DFT results

compound; symmetry; theory; calculated minimum direct band gap [eV]
gallium indium aluminum oxide GaInAl2O6; P-3m1; HSE06; 4.639